First-principles data

- Ge [No. 96]: HSE06 + SOC conductivity-to-relaxation-time ratio (undoped, a direction, 600 K) 0.0017 ×10¹⁸ per Ω m s, conductivity-to-relaxation-time ratio (undoped, a direction, 900 K) 0.063 ×10¹⁸ per Ω m s, intrinsic σ/τ along c at 600 K 0.0011 ×10¹⁸ per Ω m s, intrinsic σ/τ along c at 900 K 0.045 ×10¹⁸ per Ω m s